Computed values

1. amorphous phase of In-Ga-Zn-O with 3:1:1 cation stoichiometry, 13 O atoms (those within 4 Å of the defect) at an O vacancy holding one H (charge -1; as H on metal; the missing O was bonded to 3 In and 1 Ga; nearest metals Ga at 1.7 Å, In at 2.4 Å, In at 2.6 Å, In at 2.9 Å and In at 3.4 Å): r2SCAN (remark: not checked against measurements; a learned potential made the glass; it may ionize in a larger cell; metals trap two of the electrons, and in HSE06 such forms are almost never as stable as charge +1; includes a lasting rearrangement of the glass; without the cell's charged background, about 0.2 eV higher per unit of positive charge) mean initial-state O 1s binding-energy shift (relative to the same atoms without the defect) -0.17 eV
2. amorphous In-Zn oxide (In:Zn = 5:1), 14 O atoms (those within 4 Å of the defect) at an O vacancy holding one H (charge +1; as H on metal; the missing O was bonded to 3 In and 1 Zn; nearest metals In at 2.0 Å, Zn at 2.5 Å, In at 2.6 Å, In at 2.8 Å and In at 3.0 Å): r2SCAN (remark: not checked against measurements; a learned potential made the glass; without the cell's charged background, about 0.2 eV higher per unit of positive charge) mean initial-state O 1s binding-energy shift (relative to the same atoms without the defect) 0.19 eV